Computed values

Within HSE06, the N_{O}-Sc_{Hf} associate in ferroelectric orthorhombic hafnium dioxide (charge +3, spin 1/2, on the O site with 3 Hf at a mean 2.10 Å, about C1 symmetry, nucleus: O with 1 N at 1.34 Å, 1 Sc at 2.14 Å and 2 Hf at 2.36 to 2.81 Å, 1.34 Å from the atom with the most spin) (remark: the electron may be partly the host's own) is found to have a smallest-magnitude principal value of the ¹⁷O hyperfine tensor of 14.1 MHz, a ¹⁷O A-tensor eigenvalue of intermediate magnitude of 16.4 MHz, a ¹⁷O A-tensor eigenvalue of largest magnitude of -90.9 MHz and an A_iso^core(¹⁷O) of 27.6 MHz.